Cd2Hg3ZnTe6 in #156, ordering with P3m1 symmetry, 20% of pairs unlike by PBEsol => calculated bandgap 0.0 eV
Si7C in #215, [001] axis strained uniaxially by +2% by PBE => calculated bandgap 0.0 eV
Sc2Ga in P63/mmc by LDA => calculated bandgap 0.0 eV
lithium scandium tetrafluoride (LiScF4) in #166, applied [0001]–[1-100] shear of +3% by GW (G0W0 from PBE) => calculated bandgap 10.3 eV
CdHg5Te6 in #5, (001) in-plane biaxial strain of +3% by GLLB-SC => calculated bandgap 1.3 eV
GeBi3SbTe7 in P3m1 by rev-vdW-DF2 => calculated bandgap 0.4 eV
α-gallium nitride, cell parameters taken from AlN by GLLB-SC => calculated bandgap 4.0 eV [expt.: unstrained GaN (wurtzite, P63mc): band gap 3.39 eV (298 K)]
Ga3SbN4 in #215, cell parameters taken from Ga3AlN4 by PBEsol => calculated bandgap 0.0 eV
CdBi2S4, atomically thin sheet by LDA => calculated bandgap 0.9 eV
cubic CsPbCl3 in Pm-3m, +1.6% biaxial strain in the (111) plane, other dimensions held by PBEsol => calculated bandgap 1.9 eV
Hf2TiS3Se3 in Cm, -1.5% biaxial strain in the (001) plane by LDA => calculated bandgap 0.0 eV
WMoS2Te2 in P-6m2 by vdW-DF2 => calculated bandgap 0.0 eV
AlBNSb in #160 by HSE06 => calculated bandgap 0.0 eV
Al2GaP2As in #44 by HSE06@PBE => calculated bandgap 2.1 eV
CuPt-type InGaAs2, at 1 gigapascals by PBEsol => calculated bandgap 0.0 eV [expt.: Ga0.5In0.5As (alloy): band gap 0.8 eV (polycrystal, 100 K, direct, n = 5e16 to 2.5e18 cm-3, photoconductivity)]
Ge5Se4Te in C2/m, at 1 GPa by optB88-vdW (remark: doubtful: the gap is so narrow that the bands may be crossed or inverted) => calculated bandgap 0.1 eV